Computed values

## Si0.5Ge0.5(100)-(2×1) with one Cl per dimer atom, etch step (*Ge)(*Si)SiCl2 + HCl(g) → (*Ge)SiCl3 + *SiH (HCl breaking the Si-Si back bond; once the site has reacted with 1 Cl2), 1.22 nm² cell
HSE06-D3(BJ)//r2SCAN+rVV10 results
remark: r2SCAN+rVV10 missed its lab check on barriers; includes the strain of a crowded layer; one random arrangement of the alloy
ΔE‡ relative to the adsorbed state: 1.65 eV
ETS relative to the separated reactants: 1.47 eV
energy barrier for the back reaction: 2.52 eV
largest cumulative energy rise between any state and a later one on the reaction pathway: 1.65 eV

## bare (0001) face of ruthenium, reaction phenol → C6H5O* + H* (by C-H scission), 1.01 nm² cell
r2SCAN+rVV10 results
remark: this method missed its lab check on barriers
ΔE‡ (from the adsorbed state): 0.87 eV
apparent activation energy relative to the separated reactants: -2.06 eV

## bare (110) face of molybdenum, reaction pyridine → C5H4N* + H* (by C-H scission), 1.12 nm² cell
optB88-vdW//r2SCAN+rVV10 results
remark: r2SCAN+rVV10 missed its lab check on barriers
ΔE‡ (from the adsorbed state): 0.78 eV
apparent activation energy relative to the separated reactants: -1.87 eV

## bare (111) face of copper, reaction HfCp2Cl2 → Hf(C5H5)Cl2* + C5H5* (HfCp2Cl2 = dichlorobis(cyclopentadienyl)hafnium), 0.88 nm² cell
r2SCAN+rVV10 results
remark: this method missed its lab check on barriers; a higher saddle may lie on the way; crowded by its periodic images; the saddle covers only part of the step
ΔE‡ (from the adsorbed state): 0.80 eV
apparent activation energy relative to the separated reactants: -0.19 eV

## otherwise clean Si(001)-2×1 with one Sn atom in the nearest like top site not bonded to the site, reaction Cl* + H* → HCl(g) (recombinative desorption) at neighbouring atoms of two dimers in one row (Si-Cl and Si-H), 2.36 nm² cell
RPBE//r2SCAN+rVV10 results
remark: r2SCAN+rVV10 missed its lab check on barriers; a state with two lone dangling bonds may have a lower, spin-polarized form; the saddle may be that of another motion
energy barrier: 2.02 eV
barrier for the back reaction of the adsorbed products: 0.07 eV
Ea,overall incl. desorption (largest energy increase from any state to a later one): 2.02 eV

## hydrogenated amorphous silicon (a-Si:H) containing 10% hydrogen (H12Si108 supercell), reaction Si-H + H2O → Si-OH + H2 of one molecule with one Si-H bond, at one 1.5 Å bond picked for a low transition state, with the attacked Si bonded to H at 1.50, Si at 2.30, Si at 2.32 and Si at 2.32 Å, and the leaving H to 1 Si
r2SCAN on r2SCAN+rVV10 geometries results
remark: barely checked against measurements; a learned potential made the glass; probably about 0.2 eV too low, to judge by coupled cluster on molecules
reaction barrier measured from the molecule's most stable state beside the bond: 1.63 eV

## OH-terminated α-Al2O3(0001) with a bridging-OH coverage of 15.3 per nm², reaction O-H* + ZrCp(NMe2)3 → O-Zr(C5H5)(NMe2)2* + HNMe2 (first ligand exchange), 1.37 nm² cell
ωB97M-V//r2SCAN+rVV10 results
remark: r2SCAN+rVV10 missed its lab check on barriers
transition-state energy relative to the adsorbed state: 1.20 eV
TS energy vs. separated reactants: 0.06 eV
barrier for the back reaction of the adsorbed products: 0.52 eV

## Si(100)-(2×1) with two H per dimer, one on each dimer atom, reaction Si-H* + Ru(dmpd)2 → Si-Ru(dmpd)* + Hdmpd (with further changes of bonds; Ru(dmpd)2 = bis(2,4-dimethylpentadienyl)ruthenium), 1.18 nm² cell
rev-vdW-DF2//r2SCAN+rVV10 results
remark: r2SCAN+rVV10 missed its lab check on barriers; a lower path may exist; crowded by its periodic images; the saddle may be that of another motion
ΔE‡ (from the adsorbed state): 1.25 eV
apparent activation energy relative to the separated reactants: 0.67 eV

## β-Si3N4(0001) with 6.0 NH2 and 6.0 NH per nm², reaction N-H* + Si(nPr)Cl3 → N-Si(nPr)Cl2* + HCl (first ligand exchange), 1.50 nm² cell
r2SCAN+rVV10 results
remark: this method missed its lab check on barriers
transition-state energy relative to the adsorbed state: 0.54 eV
TS energy vs. separated reactants: 0.00 eV

## α-cristobalite SiO2(101) with 4.9 Cl per nm², reaction HfCl4 → HfCl3* + Cl* (opening one of the surface's Si-O bonds), 1.63 nm² cell
HSE06-D3(BJ)//r2SCAN+rVV10 results
remark: r2SCAN+rVV10 missed its lab check on barriers
ΔE‡ (from the adsorbed state): 2.49 eV
apparent activation energy relative to the separated reactants: 2.00 eV

## bare TiN(100), reaction MoCl5 → MoCl4* + Cl* at a full inhibitor layer of butanal (bound by butanal → C4H7O* + ½ H2; 5.6 per nm²), 1.78 nm² cell
r2SCAN+rVV10 results
remark: not checked against measurements; from a constrained structure, not a true saddle; the adsorbed precursor is ionized, so this holds only at about one per cell; the inhibitors move aside, over an unknown barrier; the top may be a constrained point on the way into the layer
ΔE‡ (from the adsorbed state): 0.44 eV

## a-Si2N2O with NH2, OH and NH surface densities of 1.7, 3.4 and 3.4 nm⁻², reaction O-H* + B2H6 → O-BH2* + BH3* + H2 (with further changes of bonds), 1.18 nm² cell
optB88-vdW//r2SCAN+rVV10 results
remark: r2SCAN+rVV10 missed its lab check on barriers; a lower path may exist; its edge-sharing tetrahedra may be unusually reactive; one patch of a glass that a learned potential made; other bonds change too; the slab has a lower form
ΔE‡ (from the adsorbed state): 0.85 eV
apparent activation energy relative to the separated reactants: 0.40 eV

## P2O5-SiO2 glass with an atomic ratio Si:P of 8:1 (model composition Si32P4O74), reaction P-O + H2O → P-OH + H-O of one molecule with one P-O bond, at one 1.54 Å bond picked as typical, with the attacked P bonded to 4 O, and the leaving O to 1 P and 1 Si at an angle of 157° to the bond
PBE0-D3(BJ) on r2SCAN+rVV10 geometries results
remark: barely checked against measurements; the glass is a bond-switching model; other bonds change too; probably about 0.2 eV too low, to judge by coupled cluster on molecules; the highest of 2 saddles; the H passes by way of another atom; includes the molecule's move from another atom, where it may react more easily; a higher saddle may lie on the way
reaction barrier measured from the molecule's most stable state beside the bond: 1.12 eV

## otherwise hydrogen-covered (000-1) face of 4H-SiC with bilayer steps, reaction CH3* + H* → CH2* + H2(g) (elimination from an adsorbed fragment; the group's H leaves with the other site's H, and its C atom bonds to that site) at an atom of a step's edge and the lower terrace's nearest (Si-CH3 and C-H), 2.62 nm² cell
rev-vdW-DF2//r2SCAN+rVV10 results
remark: not checked against measurements
energy barrier: 4.44 eV
barrier for the back reaction of the adsorbed products: 2.18 eV

## amorphous MoO3 with 4.1 OH per nm² (a model of molybdenum's native oxide), reaction Hf(OtBu)4 → Hf(OtBu)3* + OtBu* (Hf(OtBu)4 = tetrakis(tert-butoxo)hafnium), 1.46 nm² cell
optB88-vdW//r2SCAN+rVV10 results
remark: r2SCAN+rVV10 missed its lab check on barriers; from a constrained structure, not a true saddle; one patch of a glass that a learned potential made
ΔE‡ (from the adsorbed state): 0.07 eV
apparent activation energy relative to the separated reactants: -1.42 eV

## bare (110) face of tungsten, reaction Mo(PhEt)2 → C16H19Mo* + H* (by C-H scission; Mo(PhEt)2 = bis(ethylbenzene)molybdenum) at a full inhibitor layer of butanethiol (bound by BuSH → C4H9* + S* + ½ H2; 2.7 per nm²), 1.48 nm² cell
optB88-vdW//r2SCAN+rVV10 results
remark: not checked against measurements; an unconfirmed saddle; the inhibitors move aside, over an unknown barrier
ΔE‡ (from the adsorbed state): 1.39 eV

## Na2Si2O5 (amorphous), reaction Si-O + H2O → Si-OH + H-O of one molecule with one Si-O bond, at one 1.56 Å bond picked as typical, with the attacked Si bonded to 4 O, and the leaving O to 1 Si and 3 Na at angles of 112°, 113° and 144° to the bond
r2SCAN on r2SCAN+rVV10 geometries results
remark: barely checked against measurements; a learned potential made the glass; other bonds change too; probably about 0.2 eV too low, to judge by coupled cluster on molecules; the search is unsure in glasses with a metal; includes the molecule's move from another atom, where it may react more easily; the attacked bond doesn't fully break
reaction barrier measured from the molecule's most stable state beside the bond: 1.53 eV

## bare monoclinic ZrO2(-111), etch step *OH + *OH → *O + H2O(g) (H2O forming from OH and a neighbouring OH; once the site has reacted with 2 HBr), 1.33 nm² cell
RPBE//r2SCAN+rVV10 results
remark: not checked against measurements; a higher saddle may lie on the way; the initial surface may have a lower form; the saddle covers only a later part of the step
reaction barrier: 1.41 eV

## H-covered Ge(110), reaction H* + H* → H2(g) (recombinative desorption) at two top atoms that surface each other across a trough (Ge-H and Ge-H), 1.36 nm² cell
rev-vdW-DF2//r2SCAN+rVV10 results
remark: r2SCAN+rVV10 missed its lab check on barriers
energy barrier: 1.47 eV
barrier for the back reaction of the adsorbed products: 0.11 eV